Simulation summary

We ran DFT-r2SCAN on Ta7Nb2Pb2 (I4/mmm) and found that its density is 13.83 g/cm³, its cohesive energy is 6.67 eV/atom and its states at Fermi level is 0.961 per eV per atom.
When TlCO3 (Cmcm) is calculated with DFT-r2SCAN, the density is 6.09 g/cm³, the cohesive energy is 4.71 eV/atom and the states at Fermi level is 0.245 per eV per atom.